Computed values

Compound; Case; Functional; Remark; Result
D022 Al3Nb(112) / 7.3 F atoms per nm² / D022 Al3Nb(112) junction; lower layer first, close-packed directions parallel, aligned electrodes; RPBE; "the same calculation in r2SCAN missed its lab check; an idealized interface; the parted faces rebuild; a lower structure may exist"; work of separation (at the weakest cut) 0.95 J/m²
(10-16) twin boundary in WC-type TaN; -; PBEsol; not checked against measurements; work of separation 4.98 J/m²
Σ9 (221)[1-10] symmetric tilt grain boundary in rock-salt ZrN; -; PBEsol; not checked against measurements; work of separation 3.34 J/m²
(11-21)[1-100] STGB in hcp Re; -; PBEsol; not checked against measurements; work of separation 7.44 J/m²